Compound & System & Theory & Remark & Result \\
\hline
amorphous InGaZnO₄ & O atom (bonded to 1 In and 2 Ga at 1.87 to 2.15 Å), defect-free, quenched sample 1 & r²SCAN with semicore states & such values missed their lab check; a learned potential made the glass & quadrupole coupling C_Q of ¹⁷O 5.51 MHz \\
a-In–Ga–Zn–O with cation ratio In:Ga:Zn = 2:3:1 & O atom (bonded to 1 In and 2 Ga; 2.64 Å from the defect) at interstitial H (charge -1; as a hydroxyl; nearest metals Zn at 2.5 Å, Ga at 2.5 Å, Ga at 2.6 Å, Ga at 2.8 Å and Ga at 3.2 Å) & r2SCAN meta-GGA & such values missed their lab check; a learned potential made the glass; metals trap two of the electrons, and in HSE06 such forms are almost never as stable as charge +1 & quadrupole coupling C_Q of ¹⁷O 6.01 MHz; field-gradient asymmetry η 0.24 \\
a-In–Ga–Zn–O with cation ratio In:Ga:Zn = 4:1:1 & O atom (bonded to 4 In; 3.88 Å from the defect) at interstitial H (charge -1; as a hydroxyl; nearest metals Ga at 2.5 Å, Zn at 2.7 Å, In at 2.7 Å, Zn at 3.1 Å and In at 3.2 Å) & LAK on r²SCAN geometries & such values missed their lab check; a learned potential made the glass; it may ionize in a larger cell; metals trap two of the electrons, and in HSE06 such forms are almost never as stable as charge +1 & quadrupole coupling C_Q of ¹⁷O 2.86 MHz \\
amorphous Ga2O3 & O atom (bonded to 3 Ga; 2.99 Å from the defect) at interstitial H (charge +1; as a hydroxyl; nearest metals Ga at 2.4 Å, Ga at 2.5 Å, Ga at 2.7 Å, Ga at 3.1 Å and Ga at 3.3 Å) & HSE06 on r²SCAN geometries & such values missed their lab check; a learned potential made the glass; includes a lasting rearrangement of the glass & quadrupole coupling C_Q of ¹⁷O 6.16 MHz \\
a-In–Ga–Zn–O with cation ratio In:Ga:Zn = 1:2:1 & O atom (bonded to 2 Ga and 1 Zn; 3.71 Å from the defect) at interstitial H (charge +1; as a hydroxyl; nearest metals Ga at 2.3 Å, Zn at 2.4 Å, Ga at 2.5 Å, Zn at 2.7 Å and Ga at 2.9 Å) & HSE06 on r²SCAN geometries & such values missed their lab check; a learned potential made the glass & quadrupole coupling C_Q of ¹⁷O 5.46 MHz \\
a-In–Ga–Zn–O with cation ratio In:Ga:Zn = 10:1:1 & O atom (bonded to 3 In and 1 Zn at 1.95 to 2.30 Å), defect-free, quenched sample 1 & r²SCAN with semicore states & such values missed their lab check; a learned potential made the glass & quadrupole coupling C_Q of ¹⁷O 2.20 MHz \\
amorphous In-Ga-Zn oxide (In:Ga:Zn = 1:1:4) & O atom (bonded to 1 In, 1 Ga and 1 Zn; 3.14 Å from the defect) at interstitial H (charge -1; as a hydroxyl; nearest metals Zn at 2.4 Å, Zn at 2.6 Å, Zn at 2.6 Å, Ga at 2.7 Å and In at 2.7 Å) & r2SCAN meta-GGA & such values missed their lab check; a learned potential made the glass; the structure isn't a minimum in HSE06; it may ionize in a larger cell; metals trap two of the electrons, and in HSE06 such forms are almost never as stable as charge +1 & quadrupole coupling C_Q of ¹⁷O 5.15 MHz; field-gradient asymmetry η 0.48 \\
amorphous Ga-Zn oxide (Ga:Zn = 1:2) & O atom (bonded to 1 Ga and 2 Zn at 1.83 to 1.93 Å), defect-free, quenched sample 1 & LAK on r²SCAN geometries & such values missed their lab check; a learned potential made the glass & quadrupole coupling C_Q of ¹⁷O 4.46 MHz \\
a-InGaO (In:Ga = 3:1) & O atom (bonded to 3 Ga; 2.76 Å from the defect) at interstitial H (charge -1; as H on metal; nearest metals In at 1.8 Å, In at 2.0 Å, Ga at 3.3 Å, Ga at 3.4 Å and Ga at 3.5 Å) & HSE06 on r²SCAN geometries & such values missed their lab check; a learned potential made the glass; usually not the lowest form at this charge; includes a lasting rearrangement of the glass & quadrupole coupling C_Q of ¹⁷O 5.45 MHz \\
a-In–Ga–Zn–O with cation ratio In:Ga:Zn = 5:1:3 & O atom (bonded to 4 In; to 3 In without the defect; 3.93 Å from the defect) at an O vacancy holding one H (charge +1; as H on metal; the missing O was bonded to 3 In and 1 Zn; nearest metals In at 2.0 Å, In at 2.2 Å, Zn at 2.2 Å, In at 2.7 Å and In at 3.5 Å) & LAK on r²SCAN geometries & such values missed their lab check; a learned potential made the glass & quadrupole coupling C_Q of ¹⁷O 3.28 MHz \\
a-In–Ga–Zn–O with cation ratio In:Ga:Zn = 5:1:6 & O atom (bonded to 1 In, 1 Ga and 2 Zn; 2.98 Å from the defect) at an O vacancy holding one H (charge +1; as H on metal; the missing O was bonded to 1 In, 1 Ga and 2 Zn; nearest metals Zn at 1.9 Å, In at 2.0 Å, Ga at 2.9 Å, Zn at 3.5 Å and Zn at 3.6 Å) & LAK on r²SCAN geometries & such values missed their lab check; a learned potential made the glass; includes a lasting rearrangement of the glass; the sign means little, as η is near 1 & quadrupole coupling C_Q of ¹⁷O -2.89 MHz \\
amorphous In-Zn oxide (In:Zn = 2:1) & O atom (bonded to 2 In and 1 Zn at 1.92 to 2.07 Å), defect-free, quenched sample 1 & HSE06 on r²SCAN geometries & such values missed their lab check; a learned potential made the glass & quadrupole coupling C_Q of ¹⁷O 5.64 MHz \\
amorphous In-Ga-Zn oxide (In:Ga:Zn = 2:1:2) & O atom (bonded to 1 In, 1 Ga and 1 Zn at 1.83 to 2.11 Å), defect-free, quenched sample 1 & r²SCAN with semicore states & such values missed their lab check; a learned potential made the glass & quadrupole coupling C_Q of ¹⁷O 5.04 MHz \\
a-GaZnO (Ga:Zn = 5:1) & O atom (neighbours Ga at 1.85 Å (which has 4 O), Ga at 1.86 Å (4 O), Ga at 1.92 Å (4 O); 2.78 Å from the defect) at an O vacancy holding one H (charge +1; as H on metal; the missing O was bonded to 2 Ga and 2 Zn; nearest metals Ga at 1.9 Å, Zn at 2.0 Å, Zn at 2.3 Å, Ga at 2.4 Å and Ga at 3.2 Å) & r2SCAN meta-GGA & such values missed their lab check; a learned potential made the glass & quadrupole coupling C_Q of ¹⁷O 5.94 MHz; field-gradient asymmetry η 0.54 \\
a-In–Ga–Zn–O with cation ratio In:Ga:Zn = 1:1:2 & O atom (bonded to 1 In, 1 Ga and 2 Zn; 3.03 Å from the defect) at interstitial H (charge -1; as H on metal; nearest metals Zn at 1.7 Å, In at 1.9 Å, Zn at 2.7 Å, Ga at 2.9 Å and Zn at 3.4 Å) & r2SCAN meta-GGA & such values missed their lab check; a learned potential made the glass; usually not the lowest form at this charge; includes a lasting rearrangement of the glass & quadrupole coupling C_Q of ¹⁷O -3.97 MHz; field-gradient asymmetry η 0.45 \\
amorphous In-Ga-Zn oxide (In:Ga:Zn = 1:3:6) & O atom (bonded to 1 In, 1 Ga and 2 Zn; 3.00 Å from the defect) at interstitial H (charge -1; as H on metal; nearest metals Zn at 1.7 Å, Zn at 1.7 Å, Zn at 2.9 Å, Ga at 3.0 Å and Zn at 3.3 Å) & LAK on r²SCAN geometries & such values missed their lab check; a learned potential made the glass; usually not the lowest form at this charge; includes a lasting rearrangement of the glass; the sign means little, as η is near 1 & quadrupole coupling C_Q of ¹⁷O 1.53 MHz \\
a-In–Ga–Zn–O with cation ratio In:Ga:Zn = 4:2:3 & O atom (bonded to 4 In; 3.95 Å from the defect) at an O vacancy holding one H (charge -1; as H on metal; the missing O was bonded to 1 In, 1 Ga and 2 Zn; nearest metals Ga at 1.7 Å, Zn at 2.1 Å, In at 2.5 Å, Zn at 2.9 Å and Zn at 3.5 Å) & r2SCAN meta-GGA & such values missed their lab check; a learned potential made the glass; it may ionize in a larger cell; metals trap two of the electrons, and in HSE06 such forms are almost never as stable as charge +1 & quadrupole coupling C_Q of ¹⁷O 2.08 MHz; field-gradient asymmetry η 0.72 \\
a-In–Ga–Zn–O with cation ratio In:Ga:Zn = 1:4:1 & O atom (bonded to 2 Ga and 1 Zn at 1.80 to 1.99 Å), defect-free, quenched sample 1 & r²SCAN with semicore states & such values missed their lab check; a learned potential made the glass & quadrupole coupling C_Q of ¹⁷O 4.79 MHz \\
a-In–Ga–Zn–O with cation ratio In:Ga:Zn = 2:1:1 & O atom (bonded to 3 In and 1 Zn; 3.87 Å from the defect) at an O vacancy (charge 0; the missing O was bonded to 2 In, 1 Ga and 1 Zn; nearest metals Zn at 1.4 Å, In at 2.3 Å, In at 2.4 Å, Ga at 2.4 Å and Zn at 3.5 Å) & r2SCAN meta-GGA & such values missed their lab check; a learned potential made the glass; it may ionize in a larger cell & quadrupole coupling C_Q of ¹⁷O 2.31 MHz; field-gradient asymmetry η 0.71 \\
amorphous Ga-Zn oxide (Ga:Zn = 1:1) & O atom (bonded to 1 Ga and 2 Zn; 3.70 Å from the defect) at an O vacancy holding one H (charge -1; as H on metal; the missing O was bonded to 2 Ga and 2 Zn; nearest metals Ga at 1.5 Å, Ga at 1.6 Å, Zn at 1.9 Å, Zn at 2.4 Å and Zn at 2.9 Å) & r2SCAN meta-GGA & such values missed their lab check; a learned potential made the glass; metals trap two of the electrons, and in HSE06 such forms are almost never as stable as charge +1 & quadrupole coupling C_Q of ¹⁷O 3.71 MHz; field-gradient asymmetry η 0.15 \\
amorphous In₂O₃ & O atom (bonded to 4 In; 3.96 Å from the defect) at an O vacancy (charge +2; the missing O was bonded to 4 In; nearest metals In at 1.9 Å, In at 2.3 Å, In at 2.6 Å, In at 2.8 Å and In at 3.0 Å) & r2SCAN meta-GGA & such values missed their lab check; a learned potential made the glass & quadrupole coupling C_Q of ¹⁷O 1.19 MHz; field-gradient asymmetry η 0.20 \\
a-InZnO (In:Zn = 1:1) & O atom (bonded to 2 In and 1 Zn; 3.03 Å from the defect) at interstitial H (charge -1; as H on metal; nearest metals In at 1.8 Å, Zn at 2.3 Å, Zn at 2.6 Å, Zn at 2.7 Å and In at 3.2 Å) & HSE06 on r²SCAN geometries & such values missed their lab check; a learned potential made the glass; usually not the lowest form at this charge & quadrupole coupling C_Q of ¹⁷O 4.82 MHz \\
a-InZnO (In:Zn = 1:3) & O atom (bonded to 3 Zn; 3.32 Å from the defect) at interstitial H (charge -1; as H on metal; nearest metals Zn at 1.7 Å, Zn at 1.7 Å, Zn at 2.6 Å, Zn at 2.6 Å and Zn at 2.7 Å) & r2SCAN meta-GGA & such values missed their lab check; a learned potential made the glass; usually not the lowest form at this charge; the sign means little, as η is near 1 & quadrupole coupling C_Q of ¹⁷O -4.05 MHz; field-gradient asymmetry η 1 \\
a-In–Ga–Zn–O with cation ratio In:Ga:Zn = 3:1:1 & O atom (bonded to 3 In and 1 Zn; 2.85 Å from the defect) at an O vacancy holding one H (charge +1; as H on metal; the missing O was bonded to 2 In and 1 Zn; nearest metals In at 1.9 Å, In at 2.2 Å, Zn at 3.0 Å, Ga at 3.2 Å and In at 3.7 Å) & r2SCAN meta-GGA & such values missed their lab check; a learned potential made the glass; includes a lasting rearrangement of the glass & quadrupole coupling C_Q of ¹⁷O 3.03 MHz; field-gradient asymmetry η 0.85 \\